| formula | space group | case | method | result |
|---|---|---|---|---|
| RuCo$_{4}$Ir$_{3}$ | Pmmm | - | PBEsol | atomic volume 12 Å3/atom |
| Ca$_{2}$Au$_{2}$Cd$_{3}$ | C2/m | lattice parameters set to Ca$_{2}$Au$_{2}$Ag$_{3}$ values | r2SCAN | theoretical bandgap 0.0 eV |